First-principles data

| Formula | Symmetry | Method | Bulk modulus [GPa] |
|---|---|---|---|
| Cu3 Hf4 O12 Sr1 | #204 | DFT-r2SCAN | 209 |
| La3Ni4P4O2 | I4/mmm | DFT-r2SCAN | 105 |
| Al1 Ga2 Hf1 | #123 | DFT-r2SCAN | 108 |
| Mo1 Si6 W2 | #21 | DFT-r2SCAN | 233 |
| B1 Hf2 Sn1 | #194 | DFT-r2SCAN | 122 |
| Ir1 Ni5 Sc6 | #65 | DFT-r2SCAN | 125 |
| Pt3 S8 V2 | #55 | DFT-r2SCAN | 39 |
| LuTc2 Laves phase | - | DFT-r2SCAN | 190 |
| Mg2 Y1 Zn1 | #216 | DFT-r2SCAN | 52 |
| F3 Fe2 O1 | #38 | r²SCAN+U | 134 |
| Fe4 Ta1 Zr5 | #123 | DFT-r2SCAN | 123 |
| As2 La3 Pt4 | #12 | DFT-r2SCAN | 113 |
| Ba1 F3 | #11 | DFT-r2SCAN | 50 |
| Sc3Se3S | I4132 | DFT-r2SCAN | 63 |
| La1 Mn3 O12 Ti4 | #204 | r²SCAN+U | 208 |
| Pt2 Rh1 | #139 | DFT-r2SCAN | 251 |
| Co1 Pd7 | #225 | DFT-r2SCAN | 182 |
| B2 Fe2 Ta1 | #139 | DFT-r2SCAN | 243 |
| C24H44Cu2O10 | #2 | r²SCAN+rVV10 | 8 |
| LaCuAl2Si | I4mm | DFT-r2SCAN | 94 |
| Cu2 Pd1 Y3 | #65 | DFT-r2SCAN | 81 |
| Ba2 Co1 Cu1 N1 | #123 | DFT-r2SCAN | 55 |
| Ni1 Pt3 | #47 | DFT-r2SCAN | 250 |
| Ag2 Al1 Mn1 S4 | #82 | DFT-r2SCAN | 66 |
| Si3 Ti2 Zr3 | #193 | DFT-r2SCAN | 139 |
| CdI2-type silicon(IV) sulfide | #164 | r²SCAN+rVV10 | 46 |
| Al1 H6 Li1 Mg1 | #150 | DFT-r2SCAN | 48 |
| Cl1 H2 O2 Yb1 | #62 | r²SCAN+rVV10 | 64 |
| As2 La4 Sb1 Se1 | #10 | r²SCAN+rVV10 | 69 |
| Hf1 Mo1 Rh1 Ti1 | #99 | DFT-r2SCAN | 186 |
| Er1 Se2 Tl1 | #166 | r²SCAN+rVV10 | 48 |
| LaFeSn2 | P-1 | DFT-r2SCAN | 67 |